Calculated properties

Within HSE06 hybrid DFT, germanium replacing titanium in rhombohedral barium titanate (No. 160) (each chemical potential set to the energy per atom of the pure element) (remark: a hybrid suits this metal reservoir poorly; not checked against measurements) is found to have an E_form (E_F at midgap) of 5.40 eV, a most stable charge state with the Fermi level at midgap of 0.00 e and a charge-state 0 formation energy (E_F at the VB maximum) of 5.40 eV.
Within rev-vdW-DF2//r2SCAN+rVV10, MgCp2 adsorbed on bare amorphous InGaZnO4 (coverage 0.86 per nm², reacted: split into MgC5H5 (on O and Zn) and C5H5 (on In), 5 Mg-C bonds opened) (remark: not checked against measurements; one small patch, and a learned potential made the glass; other products may be lower) is found to have an adsorption energy with surface reaction, referenced to the gas-phase molecule (exothermic negative) of -2.97 eV.
the 6-cation-layer α-Al₂O₃(11-20) slab (corundum, R-3c) in vacuum (Miller indices referred to a 4.8 × 4.8 × 13.0 Å cell, 2 NH₃ adsorbed per 36 Å² surface cell on each side) was studied in r2SCAN+rVV10 (remark: not checked against measurements), where its bond length averaged over cation layer 1 as counted from each of the two surfaces equals 1.892 Å, its bond length averaged over cation layer 2 as counted from each of the two surfaces equals 1.899 Å and its bond length averaged over cation layer 3 as counted from each of the two surfaces equals 1.898 Å.
The reaction O-[C3H9Si]* + Hf(NMe2)4 → O-Hf(NMe2)3* + [C3H9Si]NMe2 (Hf(NMe2)4 = tetrakis(dimethylamido)hafnium) at a full inhibitor layer of methoxytrimethylsilane (bound by SiMe3(OMe) + H* → SiC3H9* + CH4O; 2.5 per nm²), less one molecule per cell, on amorphous HfO₂ film surface with an areal OH density of 6.7/nm² (1.19 nm² supercell) was studied in ωB97M-V//r2SCAN+rVV10 (remark: not checked against measurements; one patch of a glass that a learned potential made), where its apparent activation energy relative to the separated reactants equals 0.11 eV, its activation energy from the adsorbed state equals 1.24 eV, its adsorbed-product state energy with respect to the isolated reactants equals -0.96 eV and its reaction energy from the separated reactants to the separated products equals -0.71 eV.
Within HSE06 hybrid DFT, a Si dangling bond (two O neighbors and one Si neighbor) near the interface between SiO₂ and Si₀.₇₅Ge₀.₂₅(110) pseudomorphically strained to Si (1.4 Å into the amorphous SiO2 from interface 1, total charge 0, reaction: Si-H + H′2 → Si-H′ + HH′) (remark: one path at one site in one model; this method missed its lab check) is found to have an initial-state energy relative to the isolated neutral passivated site and gas-phase H₂ of 0.52 eV, an energy of the transition state with respect to a lone neutral passivated site and a free H₂ molecule of 2.50 eV and a final-state energy minus the summed energies of the separate neutral passivated site and gas-phase H₂ molecule of 0.09 eV.
Within r2SCAN molecular dynamics, one impact of a neutral 50 eV Ar atom on a-SiO₂ surface model carrying 1.4 free OH per square nanometre (incident at 75° from the normal, on a line that passes 1.57 Å from O 0.6 Å below the top and 1.87 Å from O 0.4 Å below the top, slab at 0 K, depths below the host's highest atom, negative above it) (remark: one trajectory, not a mean; a learned potential made the glass) is found to have an instantaneous slab kinetic energy (t = 23.7 fs) of 1.44 eV, an instantaneous slab kinetic energy (t = 26.4 fs) of 2.78 eV, an instantaneous slab kinetic energy (t = 40.4 fs) of 4.29 eV, an instantaneous slab kinetic energy (t = 54.6 fs) of 4.66 eV, an instantaneous slab kinetic energy (t = 64 fs) of 4.60 eV and an instantaneous slab kinetic energy (t = 78.1 fs) of 5.21 eV.
Within r2SCAN+rVV10//rev-vdW-DF2, CH₂NH* → CHNH* + H* on the Si-terminated NbSi₂(10-12) surface (remark: the same calculation in rev-vdW-DF2 missed its lab check) is found to have a forward barrier E_a,fwd, referenced to the adsorbed reactant of 0.69 eV and an E_TS relative to the gas-phase reactant of -1.40 eV.
one Sn atom on free-standing monolayer 1H-TaS2 with one S vacancy in the upper face was studied in RPBE on rev-vdW-DF2 geometries (remark: the same calculation in r2SCAN+rVV10 missed its lab check), where its maximum binding energy over all sites, relative to the free atom (positive = bound) equals 2.75 eV, its saddle-point energy for permeation relative to the free atom equals 2.04 eV, its lowest-energy-site energy with respect to an adatom on the pristine monolayer equals 0.36 eV and its relative energy of the pass-through transition state (zero: adatom on pristine sheet) equals 5.15 eV.
A Ga atom (bonded to 4 O; 3.39 Å from the defect) at interstitial H (charge +1; as a hydroxyl; nearest metals Zn at 2.4 Å, Ga at 2.5 Å, In at 2.7 Å, Zn at 2.8 Å and Ga at 3.1 Å) in In-Ga-Zn oxide (amorphous, 2:1:1 metal atomic ratio) was studied in HSE06 on r2SCAN geometries (remark: such values missed their lab check; a learned potential made the glass), where its gallium-71 quadrupolar coupling C_Q equals 24.1 MHz.
Within r2SCAN meta-GGA, a Zn atom (bonded to 4 O at 1.92 to 1.97 Å) in In-Ga-Zn oxide (amorphous, 1:1:4 metal atomic ratio) (undefected host, quenched structure no. 1) (remark: such values missed their lab check; a learned potential made the glass) is found to have a nuclear quadrupole coupling constant C_Q of ⁶⁷Zn of 15.0 MHz and a η_Q of 0.37.
a stack of nitrided SiO2 on Si(001) (interface 2) was studied in HSE06 hybrid DFT (remark: one small model of the interface; this method missed its lab check), where its valence band offset, E_VBM(Si) − E_VBM(a-SiO₂) equals 3.77 eV and its conduction-band discontinuity ΔE_c, amorphous SiO₂ minus Si equals 2.58 eV.
aluminum nitride (AlN) was studied in PBEsol (partly with r2SCAN force constants) + 3- and 4-phonon and isotope scattering (remark: not checked against measurements), where its average phonon scattering rate at 2 THz and 300 K equals 3.7 ns⁻¹, its average phonon scattering rate at 3 THz and 300 K equals 7.8 ns⁻¹, its average phonon scattering rate at 4 THz and 300 K equals 15 ns⁻¹, its average phonon scattering rate at 6 THz and 300 K equals 36 ns⁻¹, its average phonon scattering rate at 8 THz and 300 K equals 70 ns⁻¹ and its average phonon scattering rate at 12 THz and 300 K equals 180 ns⁻¹.
As on Si's site next to O on C's site in 4H-SiC (P63mc) (4H polytype, charge +2, spin 1/2, on the hexagonal site of C and the quasi-cubic site of Si, about Cs symmetry, nucleus: C with 4 Si at 1.87 to 1.89 Å, 4.64 Å from the atom with the most spin) was studied in HSE06 hybrid DFT, where its ¹³C hyperfine tensor eigenvalue with the smallest absolute value equals 9.71 MHz, its ¹³C hyperfine principal value A_2 (intermediate in magnitude) equals 9.85 MHz, its largest-magnitude principal value of the ¹³C hyperfine tensor equals 16.9 MHz and its core-polarization contribution to the ¹³C isotropic hyperfine coupling constant equals -2.34 MHz.
Within transition-state theory on r2SCAN+rVV10, the reaction Si-H* + SiH3(NiPr2) → Si-SiH3* + HNiPr2 (ligand exchange on a hydrogen-ended surface) on Si(100)-(2×1), with one H on each dimer atom (1.18 nm² cell) (remark: not checked against measurements) is found to have a base-10 logarithm of the rate constant (s⁻¹) at 100 °C, with the adsorbed state as the initial state of -2.0, a base-10 logarithm of the rate constant (s⁻¹) at 200 °C, with the adsorbed state as the initial state of 1.0, a base-10 logarithm of the rate constant (s⁻¹) at 300 °C, with the adsorbed state as the initial state of 3.0 and a base-10 logarithm of the rate constant (s⁻¹) at 400 °C, with the adsorbed state as the initial state of 4.3.
the gas-phase reaction Al(CH3CH(CH2)CH3)2(EtCp) → AlH(CH3CH(CH2)CH3)(EtCp) + CH3C(CH2)CH3 was studied in RPBE//PBE0-D3(BJ) (remark: the same calculation in ωB97M-V missed its lab check on main-group barriers), where its activation enthalpy ΔH‡ at 298 K, one step equals 113.5 kJ mol⁻¹.
Within scalar-relativistic ωB97M-V, the B–As pair (neutral atoms, isolated) (lowest-lying state found, central collision (b = 0), energy in the centre-of-mass frame) (remark: not checked against measurements) is found to have a r_min(E = 1000 eV) of 0.3458 Å and a r_min(E = 3000 eV) of 0.2082 Å.
Ga₁₂PtY₄ (No. 229) (r²SCAN geometry) was studied in LAK + Boltzmann transport with a constant mean free path (remark: the same calculation in r2SCAN missed its lab check), where its effective carrier density derived from the magnitude of the averaged Hall coefficient at 295 K equals 1.98 ×10²² cm⁻³ and its Hall mobility μ_H at 295 K per nanometer of mean free path equals 1.13 cm²/Vs.
CH₂C(CH)NCH* → CHC(CH)NCH* + H* on the Si-terminated CoSi₂(111) surface was studied in r2SCAN+rVV10//rev-vdW-DF2 (remark: not checked against measurements), where its reaction energy with each species adsorbed separately equals 0.37 eV.
Within ωB97X-D3(BJ), gaseous POF3 (name: phosphoryl fluoride) is found to have a distance between P and O of 1.439 Å, a centre-to-ligand P–F distance of 1.536 Å, a θ(F–P–F) of 101 degrees and an angle subtended at P by F and O of 117 degrees.
Within RPBE//rev-vdW-DF2, the surface reaction MoO(NH)(OH)Cl₂(ads) → MoO(NH)(OH)Cl(ads) + Cl(ads) on the Mo/N-terminated (001) plane of β-Mo₂N (remark: this method puts whole depositions too far uphill) is found to have a reaction energy with each species adsorbed separately of -0.70 eV.
Within r2SCAN+rVV10//rev-vdW-DF2, NH₂ adsorbed on the Mo (110) facet (remark: the same calculation in rev-vdW-DF2 missed its lab check) is found to have a formation energy (reference species: NH₃(g), H₂(g)) of -1.30 eV.
the gas-phase ion-pair formation e⁻ + SiH3(nPr) → SiH2(nPr)⁺ + H⁻ + e⁻ was studied in PBE0-D3(BJ)//ωB97X-D3(BJ) (remark: not checked against measurements), where its reaction threshold energy from thermochemistry at 0 K equals 10.08 eV.
Within HSE06+rVV10 on r2SCAN+rVV10 geometries, Y (single atom) / free-standing 1L h-BN with tetravacancy (1 N + 3 adjacent atoms missing) (remark: the same calculation in r2SCAN+rVV10 missed its lab check) is found to have a maximum binding energy over all sites, relative to the free atom (positive = bound) of 12.94 eV, a saddle-point energy for permeation relative to the free atom of -12.95 eV, a lowest-energy-site energy with respect to an adatom on the pristine monolayer of -12.42 eV and a relative energy of the pass-through transition state (zero: adatom on pristine sheet) of -12.42 eV.
Within rev-vdW-DF2, CH₃OH adsorbed on the Ir (211) facet is found to have a vibrational zero-point energy change accompanying adsorption of 0.05 eV, an adsorbate net charge from Bader charge analysis of 0.09 e, a work function shift on adsorption at 1 adsorbate per 1.09 nm² of -0.64 eV and a highest harmonic vibrational frequency of the adsorbate of 3432 cm⁻¹.
(dimethylamino)trimethylsilane adsorbed on amorphous Si3N4 with 4.3 F and 4.3 NH per nm² (1.16 nm² cell, gas at 10 Pa) was studied in transition-state theory on ωB97M-V//r2SCAN+rVV10 (remark: not checked against measurements; one patch of a glass that a learned potential made; the slab has a lower form), where its log10 θ_eq of the intact molecule at 250 °C, neglecting reactions equals -6.9.
Within r2SCAN+rVV10//rev-vdW-DF2, the loss of one H atom from adsorbed CH₂N to the Ru(10-15) surface, leaving HCN* and H* (remark: the same calculation in rev-vdW-DF2 missed its lab check) is found to have a forward barrier E_a,fwd, referenced to the adsorbed reactant of 0.25 eV.
Within ωB97M-V//ωB97X-D3(BJ), the gas-phase dissociative ionization e⁻ + acnac → CH3C(O)CHC(CH3)N⁺ (rearranged) + CH3 + 2 e⁻ (parent molecule: the neutral radical of the 4-methylamino-3-penten-2-onato ligand) (remark: not checked against measurements) is found to have a reaction threshold energy from thermochemistry at 0 K of 8.72 eV.
a freestanding (110)-oriented rutile SnO₂ (P42/mnm) film 4 cation layers thick ((2×1) cell, NH-for-O substitution at a coverage of 2 per 43 Å² on each side) was studied in r2SCAN+rVV10 (remark: not checked against measurements), where its surface excess stress parallel to the cell edge of length 6.40 Å (positive values indicate tension) equals 2.00 N/m, its transverse surface stress (90° to the 6.40 Å cell axis, tensile > 0) equals -0.29 N/m and its absolute in-plane shear surface stress parallel to the 6.40 Å cell edge equals 0.00 N/m.
A random distribution of W on the Hf sublattice of hafnium nitride (HfN) (No. 225) (6% of Hf sites, equivalent to 2.9 per 100 total lattice sites) was studied in r2SCAN on PBEsol geometries, where its density of states at the Fermi level equals 0.28 states/(eV atom).
An O atom (bonded to 3 In at 2.09 to 2.13 Å) in amorphous In-Zn oxide (In:Zn = 2:1) (defect-free, quenched sample 1) was studied in r2SCAN with semicore states (remark: such values missed their lab check; a learned potential made the glass), where its ¹⁷O NMR quadrupolar coupling parameter C_Q equals 3.67 MHz.
Within LAK on r2SCAN geometries, an In atom (bonded to 5 O at 2.10 to 2.18 Å) in am-In₂O₃ (undefected host, quenched structure no. 1) (remark: such values missed their lab check, which had only other elements; a learned potential made the glass) is found to have a C_Q (e²qQ/h) of ¹¹⁵In of 292 MHz.
Within HSE06 hybrid DFT, Ge dangling bond back-bonded to two Ge and one O near the Al₂O₃/Ge(001) interface (interface 1 (Al₂O₃ on the upper Ge(001) face), 0.8 Å into the Ge) (remark: one site in one model; shallow levels aren't counted) is found to have a stable charge state at the Ge VBM of 0.00 e and a stable charge state at the Ge CBM of -1 e.